Simulation summary

intermetallic BaCa2Au9 (#166) | DFT (r2SCAN) | absolute value of eQV_zz/h at the calcium nucleus: 0.141 MHz | highest ν_NQR(Ca): 0.030 MHz
Ca3PdGa3Sn2 (P-62m) | DFT (r2SCAN) | absolute value of eQV_zz/h at the palladium nucleus: 34.5 MHz | highest ν_NQR(Pd): 10.4 MHz | zz component of the Ga electric-field-gradient tensor in its principal axis system: -5.45 ×10²¹ V/m² | (Vxx − Vyy)/Vzz at the Ga site: 0.04 | absolute value of eQV_zz/h at the gallium nucleus: 22.5 MHz | highest ν_NQR(Ga): 11.3 MHz
dolomite-type SrSn(BO3)2 | DFT (r2SCAN) | absolute value of eQV_zz/h at the oxygen nucleus: 4.75 MHz | highest ν_NQR(O): 1.27 MHz
C20H18F4N2NiO6 (P-1) | r²SCAN+rVV10 | absolute value of eQV_zz/h at the nickel nucleus: 11.9 MHz | highest ν_NQR(Ni): 5.99 MHz
Ag2SnSbS4 (#31) | r²SCAN+rVV10 | absolute value of eQV_zz/h at the antimony nucleus: 108 MHz | highest ν_NQR(Sb): 29.8 MHz
intermetallic LaNi3Ga (#74) | DFT (r2SCAN) | absolute value of eQV_zz/h at the gallium nucleus: 40.3 MHz | highest ν_NQR(Ga): 20.6 MHz
zirconium cobalt aluminum germanide (Zr3CoAl3Ge2) (#189) | DFT (r2SCAN) | absolute value of eQV_zz/h at the cobalt nucleus: 1.63 MHz | highest ν_NQR(Co): 0.348 MHz | zz component of the Al electric-field-gradient tensor in its principal axis system: -2.24 ×10²¹ V/m² | (Vxx − Vyy)/Vzz at the Al site: 0.28 | absolute value of eQV_zz/h at the aluminum nucleus: 7.94 MHz | highest ν_NQR(Al): 2.34 MHz
Na2ZnAsH (#11) | DFT (r2SCAN) | absolute value of eQV_zz/h at the arsenic nucleus: 35.0 MHz | highest ν_NQR(As): 18.0 MHz | zz component of the H electric-field-gradient tensor in its principal axis system: 0.55 ×10²¹ V/m² | (Vxx − Vyy)/Vzz at the H site: 0.06 | absolute value of eQV_zz/h at the hydrogen nucleus: 0.038 MHz | highest ν_NQR(H): 0.029 MHz